Computed values

HfZrO4 in Pc, F on O's site next to La on Hf's site, polar orthorhombic phase, Hf and Zr in alternate (001) planes, charge -1, spin 1/2, on the O site with 1 Hf and 2 Zr at a mean 2.11 Å, about C1 symmetry, nucleus: Zr with 7 O at 2.07 to 2.21 Å, 3.31 Å from the atom with the most spin by PBEsol on HSE06 geometries (remark: hardly checked against measurements for such a metal; the orbital term is left out, and may be large; the isotropic part lacks core polarization) -> Zr-91 spin-dipolar hyperfine constant A$_{dip}$ (A∥ = A$_{iso}$ + 2A_dip) -4.43 MHz
m-zirconium(IV) oxide, Zr-site Tc, charge -3, spin 1, about C1 symmetry, nucleus: Zr with 7 O at 2.05 to 2.29 Å, 3.19 Å from the atom with the most spin by r²SCAN on HSE06 geometries (remark: hardly checked against measurements for such a metal; this charge is never the stable one; the ground state is unsure; the isotropic part lacks core polarization; in a test radical the isotropic part was over 25% off the all-electron value) -> Zr-91 spin-dipolar hyperfine constant A$_{dip}$ (A∥ = A$_{iso}$ + 2A_dip) 0.36 MHz